With HSE06 on r2SCAN geometries, we obtain for tin-doped InSb (F-43m) with a dopant concentration of 4.5×10²⁰ atoms/cm³ (3.12% of the antimony replaced) (periodic dopant array, charge state q = 0, cell fixed to the undoped r2SCAN+rVV10 lattice, no SOC) (remark: this method missed its lab check) a calculated shift in band-gap energy when the undoped host is given as many holes, balanced by a uniform negative background charge of -0.012 eV, an absorption-edge upshift ΔE (undoped host + jellium, same hole concentration p) of 0.392 eV, an optical mass m$_{opt}$ with the acceptors replaced by host atoms and jellium at the same hole count of 0.369 mₑ and an unscreened plasmon energy of the undoped host at matched hole density in a homogeneous neutralizing background of 1.30 eV. Calculations on $\mathrm{Se_{O}}$ in monoclinic zirconia (on O bonded to 3 Zr at 2.09 Å on average, magnetization 0 μB per cell at charge +8 and 1 μB per cell at charge +7) with HSE06 hybrid DFT (remark: it has rearranged away from the named sites; one charge is never the lowest (negative U); an unsure charge correction; the host also self-traps holes; such energies were too low in their lab check) yield an E$_{opt}$ (vertical), hole photoionization to the valence band from charge +8 of 3.22 eV. Calculations on the ($\mathrm{Ge_{Si}}$ + $\mathrm{Ge_{Si}}$) complex in β-silicon nitride (space group P6$_{3}$/m) (charge -1, spin 1/2, about C1 symmetry, nucleus: N with 2 Si at 1.65 to 1.68 Å and 1 Ge at 1.91 Å, 1.91 Å from the atom with the most spin) with HSE06 hybrid DFT (remark: this charge is never the stable one) yield a smallest-magnitude principal value of the ¹⁴N hyperfine tensor of 79.5 MHz, a nitrogen-14 hyperfine interaction tensor eigenvalue with the middle absolute value of 79.7 MHz, a ¹⁴N HFC tensor principal value of greatest magnitude of 101 MHz and a core spin-polarisation contribution to the ¹⁴N Fermi contact term of -5.59 MHz. With rev-vdW-DF2, we obtain for an ordered monolayer of the phosphonic acid C12H24F3O3P (R-PO(OH)2 → RPO3H* + H*, R = 12,12,12-trifluorododecyl, H* on a surface anion) on clean anatase TiO$_{2}$(101) surface (packing density 3.88 molecules/nm², 3 per supercell) (remark: this kind of calculation missed its lab check; such tilts were far too large; protons moved, so the layer isn't quite the equation's product) an average angle between the molecular tails and the surface normal of 46 deg. Calculations on an O vacancy near the interface of Al2SiO5 on GaN(0001) (4.0 Å into the amorphous Al2SiO5 from interface 1, the Ga face, (0001), of GaN against Al2SiO5, at a site bonded to 2 Al + 1 Si) with HSE06 hybrid DFT (remark: one site in one model; one charge is only metastable; a nearby site is lower; a lower state of another sort isn't counted; includes a wider rearrangement of the stack; a lower structure may be missing; this method missed its lab check; includes rebonding) yield a vertical trap level above E$_{V}$ of GaN, charge state +1 → +2 of 1.40 eV, a reorganisation energy released in charge state +2 after vertical charge transition from +1 of 2.01 eV and a configuration coordinate displacement ΔQ for the +2/+1 transition of 17.5 amu^½ Å. With HSE06+D3(BJ), we obtain for a vacant O site near the amorphous HfO$_{2}$/monolayer MoS$_{2}$ interface (layer: amorphous HfO$_{2}$, distance from interface 2: 1.6 Å, bonded atoms: 3 Hf) (remark: one site in one model; shallow levels aren't counted; the defect moves or rebonds away from this site; a lower structure may be missing) a thermodynamically stable charge state over the entire 1L-MoS$_{2}$ band gap of 2 e. Calculations on $\mathrm{Na_{Au}}$ in gold (space group Fm$\bar{3}$m) with PBEsol on r2SCAN geometries (remark: not checked against measurements) yield a heat of solution of Na from bulk sodium of -0.58 eV. With transition-state theory with Eckart tunneling on ωB97M-V//ωB97X-D3(BJ), we obtain for the gas-phase oxidative addition of CH$_{4}$ to the acetylacetonate complex Rh(C$_{2}$H$_{4}$)(acac), yielding RhH(C$_{2}$H$_{4}$)(acac)(CH$_{3}$) (acac: acetylacetonate) (remark: this method missed its lab check on rates; overstated, as the saddle lies below the reactants; may be far slower at low pressure) a log10 k at 100 °C (high-pressure limit, k in cm³ molecule⁻¹ s⁻¹) of -13.2, a log10 k at 200 °C (high-pressure limit, k in cm³ molecule⁻¹ s⁻¹) of -13.2, a log10 k at 300 °C (high-pressure limit, k in cm³ molecule⁻¹ s⁻¹) of -13.1 and a log10 k at 400 °C (high-pressure limit, k in cm³ molecule⁻¹ s⁻¹) of -13.1. With ωB97X-D3(BJ), we obtain for a ligand-exchange intermediate for SnCl$_{2}$(g) + Al(C$_{2}$H$_{5}$)$_{3}$(g) → Sn(C$_{2}$H$_{5}$)Cl(g) + Al(C$_{2}$H$_{5}$)$_{2}$Cl(g) (2S+1 = 1, both reactant-side and product-side bonds present) a r(Al–Cl) for the bond made in the reaction of 2.28 Å and a MBO of the Al–Cl bond that forms in the reaction of 0.64. Calculations on V_As at the As core of the vacancy-type Frank partial in gallium arsenide (space group F$\bar{4}$3m) (Burgers vector b = 1/3⟨111⟩, dislocation line ∥ ⟨110⟩, stacking fault plane (111), most stable core found, defect spacing along the line 16.0 Å) with HSE06 on r2SCAN geometries (remark: not checked against measurements; includes the potential of a charged line, which depends on the cell) yield a core-site defect level (+1/0) above bulk E$_{v}$ of 0.76 eV and a core-site defect level (0/-1) above bulk E$_{v}$ of 0.92 eV. Calculations on an O atom (bonded to 2 In and 1 Ga; 2.72 Å from the defect) at an O vacancy (charge +2; the missing O was bonded to 1 In and 2 Ga; nearest metals Ga at 1.8 Å, In at 1.9 Å, Ga at 2.9 Å, Ga at 3.2 Å and In at 3.7 Å) in amorphous In-Ga-O with In:Ga = 1:1 with LAK on r2SCAN geometries (remark: such values missed their lab check; a learned potential made the glass) yield a ¹⁷O quadrupole coupling constant (C_Q) of 5.09 MHz. Calculations on Bi diffusion via vacancies in titanium nitride (space group Fm$\bar{3}$m) (substitutional on the N site, paired with a N vacancy, chemical potentials limited by the elemental phases or spontaneous vacancy formation, competing compounds neglected) with PBEsol on r2SCAN geometries (remark: the same calculation in r2SCAN missed its lab check; diffusion in real samples may be far faster) yield an activation energy of diffusion with equilibrium vacancies, Ti-rich of 2.69 eV and an activation energy of diffusion with equilibrium vacancies, N-rich of 5.22 eV. Calculations on the reactant complex of the gas-phase ligand exchange Ga(CH3)3 + Si(CH3)3(N(CH3)2) → Ga(N(CH3)2)(CH3)2 + Si(CH3)4 (spin-zero state) with ωB97X-D3(BJ) yield a r(Si–C) for the bond made in the reaction of 3.67 Å and a MBO of the Si–C bond that forms in the reaction of 0.03. With PBEsol ΔSCF on r2SCAN+rVV10 geometries, we obtain for a C atom (bonded to 2 H, C and S) of intact adsorbed EtSH on AlN(0001) surface with three F atoms per four surface Al atoms (coverage = 1.00/nm2) (remark: its lab check passed, but had no case like this; the slab has an unscreened polarization field; the slab's own field lowers the top's lines by roughly 0.55 eV against the substrate's; a bond of the surface opens) a C 1s core ionization energy (relative to the vacuum level of the surface with no adsorbate, calibrated using one experimental peak) of 291.83 eV. Calculations on the ($\mathrm{F_{i}}$ + $\mathrm{Sn_{Ga}}$) complex in IGZO (space group P2/m) (cation-ordered structure, total magnetic moment 1 μB for q = +1 and 0 μB for q = 0) with HSE06 hybrid DFT (remark: one vibration describes it poorly; from an extrapolated curve; such values missed their lab check) yield a Huang–Rhys factor on the q = +1 potential energy surface, starting from the q = 0 structure of 57. Calculations on Na on Al's site in α-Al2O3 (space group R-3c) (net spin 2 μB at charge 0 and 1 μB at charge -1) with DD-r2SCAN yield a configuration coordinate displacement ΔQ for the 0/-1 transition of 1.54 amu^½ Å and a maximum ionic displacement between the 0 and -1 charge states of 0.15 Å. With r2SCAN+rVV10, we obtain for the reaction O-H* + LaCp3 → O-La(C5H5)2* + CpH (first ligand exchange) on α-cristobalite SiO$_{2}$(101) surface with 4.9 single silanol groups/nm² (simulation box cross-sectional area: 1.63 nm2) a TS bond length of the new H-C bond of 1.34 Å, a TS bond length of the new La-O bond of 2.41 Å, a TS bond length of the scissile O-H bond of 1.30 Å, a La-C distance at the transition state (a bond that the reaction breaks, shortest of 5) of 2.93 Å, a La-C distance at the transition state (a bond that the reaction breaks, longest of 5) of 3.00 Å and a lower bound on the magnitude of the TS imaginary frequency of 1078 cm^-1. Calculations on $\mathrm{Cr_{Zn}}$ in wurtzite zinc oxide (space group P6$_{3}$mc) (charge +1, spin 3/2, about Cs symmetry, nucleus: O with 1 Cr at 1.91 Å and 3 Zn at 1.99 to 2.04 Å, 1.91 Å from the atom with the most spin, mean of 2 alike) with HSE06 hybrid DFT yield a l = 1 component of the spin population in the atom's PAW sphere of 0.021 electrons. Calculations on a Ga atom (bonded to 4 O; 2.75 Å from the defect) at interstitial H (charge +1; as a hydroxyl; nearest metals Ga at 2.4 Å, Ga at 2.5 Å, Ga at 2.7 Å, Ga at 2.7 Å and In at 3.5 Å) in amorphous In-Ga-O with In:Ga = 1:5 with LAK on r2SCAN geometries (remark: such values missed their lab check; a learned potential made the glass; includes a lasting rearrangement of the glass) yield a nuclear quadrupole coupling constant C_Q of ⁷¹Ga of -15.8 MHz. With r2SCAN+rVV10, we obtain for the etch step CF3I(g) → CF3 (on 1 O) + I (on 2 Hf), with the surface's O-Hf and Hf-O formed, and O-Hf and Hf-O parted (CF3I breaking its C-I bond) on clean m-HfO$_{2}$(001) (periodic surface cell, 1.06 nm² in area) (remark: not checked against measurements; the surface is metastable, as it has a lower form) a reactant adsorption energy before reaction (negative means binding) of -0.79 eV and a product energy with respect to the separated reactants of -3.17 eV. With rev-vdW-DF2, we obtain for the decomposition of surface-bound CHCCHCHCO to surface-bound CHCCHCHC and oxygen adatom on Ir(100) (remark: not checked against measurements) a reaction energy with each species adsorbed separately of 0.11 eV. With r2SCAN meta-GGA, we obtain for $\mathrm{Ar_{i}}$ migration in alpha-quartz germanium dioxide (space group P3$_{1}$21) (path: the lowest for long-range travel along one line, charge 0) (remark: not checked against measurements) a lowest principal component of the activation elastic dipole tensor, transition state minus the orientation average of the ground state (positive if the crystal expands) of -6.7 eV, an intermediate principal value of the saddle-point elastic dipole tensor relative to the orientation-averaged ground state (positive = expansive) of 1.7 eV and a highest principal value of the activation elastic dipole tensor (saddle point minus orientation-averaged ground state, positive for expansion) of 6.3 eV. Calculations on zinc adatom on zinc-precovered ruthenium (0001) (15.7 × 10¹⁴ preadsorbed atoms/cm²) (slab area 1.59 × 10⁻¹⁴ cm² per cell) with RPBE//rev-vdW-DF2 (remark: the same calculation in rev-vdW-DF2 missed its lab check on clean surfaces; the clean surface's cell may differ in width) yield an adsorption energy relative to that on the clean surface (positive = destabilized) of 1.02 eV. With HSE06 on r2SCAN geometries, we obtain for an In atom (bonded to 5 O; to 6 O without the defect; 2.38 Å from the defect) at an O vacancy holding one H (charge -1; as H on metal; the missing O was bonded to 1 In, 1 Ga and 2 Zn; nearest metals Ga at 1.8 Å, Zn at 1.8 Å, In at 2.4 Å, Zn at 2.4 Å and Ga at 2.6 Å) in amorphous In-Ga-Zn oxide (In:Ga:Zn = 3:2:1) (remark: such values missed their lab check, which had only other elements; a learned potential made the glass; it may ionize in a larger cell; metals trap two of the electrons, and in HSE06 such forms are almost never as stable as charge +1) a QCC C_Q for In-115 of -153 MHz. With RPBE on r2SCAN geometries, we obtain for Co diffusion via vacancies in iridium monosilicide (space group Pnma) (Ir-substitutional, in a pair with V_Ir, axes chosen so that c > a > b) (remark: the same calculation in r2SCAN missed its lab check) an extrinsic diffusion activation energy (fixed vacancy concentration) of 2.50 eV. With ωB97M-V/SMD//B3LYP-D4 with 12 explicit outer waters and a learned potential's vibrations, we obtain for the aqueous conversion of [Ca(SO4)(H2O)7] (square antiprismatic, singlet, ligand bound by 1 sulfuryl O) to [Ca(SO4)(H2O)5] (capped trigonal prismatic, singlet, ligand bound by 2 sulfuryl O) (balanced by liquid water; ligand, in any protonation state: sulfate) (remark: not checked against measurements; unsure by about 10 kJ/mol) a ΔG° at 25 °C of 10.0 kJ mol⁻¹. Calculations on an In atom (neighbours O at 2.07, 2.19, 2.24, 2.29, 2.48 and 2.63 Å; H at 1.91 Å; nearest metal Ga at 3.20 Å; 1.91 Å from the defect) at an O vacancy holding one H (charge +1; as H on metal; the missing O was bonded to 3 In and 1 Ga; nearest metals In at 2.3 Å, In at 2.4 Å, Ga at 2.4 Å, In at 2.5 Å and Ga at 2.8 Å) in amorphous In-Ga-Zn oxide (In:Ga:Zn = 2:3:1) with HSE06 on r2SCAN geometries (remark: such values missed their lab check, which had only other elements; a learned potential made the glass; the sign means little, as η is near 1) yield a QCC C_Q for In-115 of -220 MHz and a η$_{Q}$ of 0.91. Calculations on the reaction Si-H + HBr → Si-Br + H2 of one molecule with one Si-H bond in amorphous Si$_{46}$N$_{32}$C$_{26}$H$_{28}$ (SiCN:H, [H] = 21 at.%) (at one 1.5 Å bond picked as typical, with the attacked Si bonded to H at 1.50, C at 1.78, C at 1.82 and C at 1.97 Å, and the leaving H to 1 Si, with the molecule beside it, before it reacts) with r2SCAN+rVV10 (remark: the glass is a bond-switching model) yield a distance between the attacked Si and the leaving H of 1.49 Å, a distance between the attacked Si and the Br of the molecule of 4.07 Å, a Br(molecule)–H(transferred) distance of 1.48 Å and a distance d between the departing hydrogen and the hydrogen being transferred of 2.66 Å. Calculations on Ti on Si's site near the interface of pseudomorphic Si0.75Ge0.25 on Si(001) (in Si$_{0.75}$Ge$_{0.25}$, 2.1 Å from interface 1, bonded to 4 Si atoms) with HSE06 hybrid DFT (remark: one site in one model) yield a total spin moment in charge state -1 of 1 μ_B, a minimum bond length at the Ti atom (Ti–Si bond), charge state -1 of 2.499 Å, an IAO-based partial atomic charge on Ti at total charge -1 of 0.86 e and a Hirshfeld spin population of the most spin-polarized atom, Ti, charge state -1 of 0.87 μ_B. Calculations on antipolar o-ZrO$_{2}$ (Pbca) with 6.25% of cation sites occupied by Ge and 6.25% by Ti (cell and ions relaxed to zero stress, single Zr$_{28}$Ge$_{2}$Ti$_{2}$O$_{64}$ SQS cell) with DFT (PBEsol) (remark: not checked against measurements; the polar phase is strongly distorted) yield an energy difference from the polar Pca2_1 phase, E − E(Pca2_1) of 22.2 meV per formula unit. Calculations on the aqueous equilibrium [Ce(C2H5O7P2)(H2O)6] ⇌ [Ce(C2H4O7P2)(H2O)4]⁻ + 2 H2O + H⁺ (ligand, in any protonation state: 1-hydroxyethane-1,1-diphosphonate) with ωB97M-V/SMD//B3LYP-D4 with 12 explicit outer waters (remark: this method missed its lab check; the method's mean absolute error on like measurements is 1.6 log units) yield an acidity constant pK_a at 25 °C of 5.7 and a standard Gibbs free energy of reaction at 25 °C of 32.7 kJ mol⁻¹. With r2SCAN on HSE06 geometries, we obtain for the ($\mathrm{V_{Ga}}$ + $\mathrm{Mn_{Ga}}$) complex in wurtzite gallium nitride (space group P6$_{3}$mc) (charge 0, spin 5/2, about Cs symmetry, nucleus: Ga with 4 N at 1.93 to 1.95 Å, 3.21 Å from the atom with the most spin, mean of 2 alike) (remark: may be spin-contaminated; the isotropic part lacks core polarization; in a test radical the isotropic part was over 25% off the all-electron value) an A$_{iso}$(⁶⁹Ga) of 12.8 MHz and a ⁶⁹Ga anisotropic hyperfine parameter b (A∥ = a + 2b) of 0.89 MHz.